## CuSi2N3 (Cc, No. 9)
DFT (r2SCAN) results
shear modulus G: 127 GPa
tensile modulus: 322 GPa

## Ag2NiSiSe4 (P1, No. 1)
r²SCAN+rVV10 results
shear modulus G: 13 GPa
tensile modulus: 36 GPa